Calculated properties

With PET-OMat-S (machine-learned potential), we obtain for In2PAs (R3m) a formation energy from the elements of -0.2 eV atom⁻¹.
With DFT (r2SCAN), we obtain for tetragonal Cd2SeTe (P-4m2, #115) a formation energy from the elements of -0.6 eV atom⁻¹.
Calculations on orthorhombic Ge2ZrTiO6 (Pmm2, #25) with DFT (PBEsol) yield a formation energy from the elements of -2.3 eV atom⁻¹.
Calculations on tetragonal SrGa2TiO6 (P4/mmm, #123) with DFT (PBEsol) yield a formation energy from the elements of -2.0 eV atom⁻¹.
With MACE-MPA-0 (machine-learned potential), we obtain for rhombohedral Pd3NiSi4 (R3, #146) a formation energy from the elements of -0.4 eV atom⁻¹.
Calculations on hexagonal GaVTe4 (P-6m2, #187) with DFT (LDA) (remark: doubtful: it includes the strain energy of another functional's geometry) yield a formation energy from the elements of -0.1 eV atom⁻¹.
Calculations on tetragonal CaIr2As2 (I4/mmm, #139) with PET-OMat-S (machine-learned potential) yield a formation energy from the elements of -0.5 eV atom⁻¹.
With PBE+U, we obtain for Ba3FeO4F (I4/mcm) a formation energy from the elements of -2.9 eV atom⁻¹.
Calculations on Ti3Ta2Cu5 (P3m1) with LDA+SOC (remark: doubtful: it includes the strain energy of another functional's geometry) yield a formation energy from the elements of 0.2 eV atom⁻¹.
Calculations on tetragonal In2GaSb3 (I-4m2, #119) with PBEsol+D3 (remark: doubtful: it includes the strain energy of another functional's geometry) yield a formation energy from the elements of -0.1 eV atom⁻¹.
Calculations on tetragonal BaCdSb2 (I4/mmm, #139) with PET-OMat-S (machine-learned potential) yield a formation energy from the elements of -0.6 eV atom⁻¹.
Calculations on orthorhombic AgLiMn2O4 (Pmm2, #25) with DFT (PBE) (remark: doubtful: it includes the strain energy of another functional's geometry) yield a formation energy from the elements of -1.4 eV atom⁻¹.
With MACE-MPA-0+D3(BJ) (machine-learned potential), we obtain for trigonal Hf2ZrS6 (P-3m1, #164) a formation energy from the elements of -1.7 eV atom⁻¹.
With DFT (PBEsol), we obtain for hexagonal Li2Be2AsSb (P-6m2, #187) a formation energy from the elements of -0.3 eV atom⁻¹.
Calculations on orthorhombic CsNiInF6 (Imma, #74) with PBE+U yield a formation energy from the elements of -2.8 eV atom⁻¹.
Calculations on orthorhombic CaPbHf2O6 (Pmm2, #25) with DFT (PBEsol) (remark: doubtful) yield a formation energy from the elements of -3.0 eV atom⁻¹.
With AM05, we obtain for Cu2NCl (P3m1) a formation energy from the elements of 0.2 eV atom⁻¹.
With DFT (PBEsol), we obtain for monoclinic Y6ScInN8 (C2/m, #12) a formation energy from the elements of -1.6 eV atom⁻¹.
Calculations on monoclinic BeCd4Zn3O8 (Pm, #6) with PBE+D3 (remark: doubtful: it includes the strain energy of another functional's geometry) yield a formation energy from the elements of -1.3 eV atom⁻¹.
Calculations on tetragonal CsKSn2Br6 (P4/mmm, #123) with DFT (PBEsol) yield a formation energy from the elements of -1.3 eV atom⁻¹.
Calculations on TlInV2O6 (R-3) (R-3 order with 0% unlike pairs) with DFT (PBEsol) yield a formation energy from the elements of -1.6 eV atom⁻¹.
Calculations on tetragonal WTiO4 (I-4m2, #119) with DFT (PBE) yield a formation energy from the elements of -2.4 eV atom⁻¹.
With DFT (PBEsol), we obtain for hexagonal KCo2Mg9 (P6/mmm, #191) a formation energy from the elements of 0.1 eV atom⁻¹.
With MACE-MPA-0 (machine-learned potential), we obtain for trigonal SrMgCuSb2 (P3m1, #156) a formation energy from the elements of -0.5 eV atom⁻¹.